DFT results

Within ωB97X-D3(BJ), the transition state of the gas-phase ligand exchange Rh(C2H4)2(acac) + AlH3 → RhH(C2H4)2 + AlH2(acac) (singlet path, step 2 of 2; acac: acetylacetonate) is found to have an Al-O internuclear distance for the bond formed in going from reactants to products of 1.76 angstrom and a Mayer bond order for the aluminum–oxygen bond established in the course of the reaction of 0.94.
Within ωB97X-D3(BJ), the gas-phase reaction Al(CH3)3 + SiH3OH → Al(OSiH3)(CH3)2 + CH4 (second reactant: a molecular model of a lone silanol, in its smallest model; surface modeled: silica) is found to have an Al-O distance (new bond, first product) of 1.70 angstrom, a Mayer bond order between the newly bonded Al and O atoms in the first product of 1.10, a charge on Al in the first product from Hirshfeld population analysis of 0.65 e, a H-C distance (new bond, second product) of 1.10 angstrom and a second-product Mayer bond order for the newly created H–C bond of 1.00.
the intermediate in the aqueous cleavage of the Al-O bond of [Al(OH)3-OSi(OH)3]⁻ (a cluster model of a silicate of Al) by HCl (3 further explicit waters, etchant at 1 mol/L, its parts already together, a path on which the metal first binds the new group; at this point: with the bond whole and a new group other than water on the metal) was studied in B3LYP-D4/C-PCM, where its length of the Al–O bond to the leaving group equals 2.016 angstrom, its new Al–Cl bond length equals 2.428 angstrom and its angle subtended at the central atom by the added group and the leaving group equals 179 degrees.
Within B3LYP-D4/C-PCM, the intermediate in the aqueous cleavage of the Al-O bond of Al(OH)F(H2O)-OAl(OH)2(H2O) (a cluster model of Al2O3) by HF with H3O⁺ (3 further explicit waters, etchant at 1 mol/L, its parts already together, a path on which the metal first binds the new group; at this point: with the bond whole and a new group other than water on the metal) is found to have a length of the Al–O bond to the leaving group of 1.917 angstrom.